{"formula": "Ru2PtNi", "sg": "Cm", "case": "(010) surface, 4.0 Å film", "xc": "PBE", "remark": "doubtful: it includes the strain energy of another functional's geometry", "γ_surf [J m⁻²]": 2.61}
{"formula": "WSSe", "sg": "R3m", "xc": "LDA", "hole effective mass (harmonic mean over directions) [m_0]": 0.693}
{"formula": "hexagonal LaCl3", "case": "(0001) surface, 6.6-Å-thick slab", "xc": "HSE06@PBE", "VBM depth below vacuum [eV]": 7.82}
{"formula": "Sn3SSe5", "case": "point defect Sb_{Se} (site 3 of 5) in a sheet, site fraction 1/15", "xc": "r2SCAN", "remark": "doubtful", "total magnetization of the cell [Bohr magnetons]": 1}
{"formula": "Ge3C", "sg": "P-4m2", "case": "point defect Ga_{Ge} (site 2 of 4), Ga doping level: 4.17%", "xc": "PBEsol", "density of states within about 0.4 eV of the Fermi energy [states/eV per atom]": 0.111}
{"formula": "SiGe", "sg": "P3m1", "case": "neutral Ge vacancy (site 1 of 3), under +1.5% of biaxial strain in the (0001) plane ({111} on the underlying cubic axes), 24-atom cell, Ge-rich", "xc": "SevenNet-0 (machine-learned potential)", "defect formation energy [eV]": 2.27}
{"formula": "Cu4IBr3", "sg": "P-43m", "case": "neutral point defect V_{Cu}, pure-element reservoirs, 32-atom supercell", "xc": "PET-OMAD-S (machine-learned potential)", "defect formation energy [eV]": -0.71}
{"formula": "WMoAl10", "sg": "P312", "case": "point defect Zn_{Al} (site 3 of 5), site fraction 1/30", "xc": "PBE", "density of states within about 0.4 eV of the Fermi energy [states/eV per atom]": 0.204}